A (101̄0)-oriented surface of Nb₂PtAl₃ in P6₃/mmc (13.5 Å slab) was studied in PBEsol, where its E_surf equals 2.2 J/m^2.